First-principles data

formula	space group	method	result
NiICl4	C2/c	r²SCAN+U+rVV10	site moments (Ni) 1.58 μB; site moments (I) -0.25 μB
rhombohedral AlRhO₂	R3̄m, No. 166	r2SCAN	site moments (Rh) 0.29 μB
tetragonal MgCoRh₂	P4/mmm, No. 123	r2SCAN	site moments (Mg) -0.04 μB; site moments (Co) 2.46 μB; site moments (Rh) 0.78 μB
monoclinic Ra₂Cu(OH)₆	P2₁/c, No. 14	r²SCAN+U	site moments (Cu) 0.70 μB
monoclinic TlAg₂PbF₈	P2/m, No. 10	r2SCAN	site moments (Ag) 0.32 μB
triclinic Rb₃TiF₆	P1̄, No. 2	r²SCAN+U	site moments (Ti) 0.72 μB
tetragonal Ni₉GaAl₂	P4/mmm, No. 123	r2SCAN	site moments (Al) -0.03 μB
LiBaHgF6	P312	r2SCAN	site moments (Hg) 0.30 μB; site moments (F) 0.12 μB
monoclinic Cs₂AcNpSe₄	P2/m, No. 10	r²SCAN+rVV10	site moments (Np) 3.76 μB
monoclinic MnPa₂Se₆	P2₁/c, No. 14	r2SCAN	site moments (Mn) 4.07 μB; site moments (Pa) 0.31 μB
monoclinic Ag₂(HF)₂(HF₂)F₂	C2/c, No. 15	r2SCAN	site moments (Ag) 0.33 μB
CoNi5	P4/mmm	r2SCAN	site moments (Co) 2.00 μB
monoclinic FrCrF₆	C2/m, No. 12	r²SCAN+U	site moments (Cr) 0.86 μB
monoclinic BaWF₇	P2₁/c, No. 14	r²SCAN+U	site moments (W) 0.43 μB
orthorhombic SnVS₃	Pnma, No. 62	r²SCAN+rVV10	site moments (Sn) -0.05 μB; site moments (V) 1.35 μB
CsCl-type LaHg	-	r2SCAN	site moments (La) 0.19 μB